Calculated properties

PET-OMat-S (machine-learned potential) run on In4AlP3As2 [Cm], neutral In-on-As antisite (site 2 of 2), 30-atom cell, from the pure elements finished: E_f = 2.01 eV
PET-MAD-S 1.6 (machine-learned potential) run on Si6C5Ge [Pmm2], neutral C vacancy defect (site 3 of 3), 48-atom cell, from the pure elements finished: E_f = 4.56 eV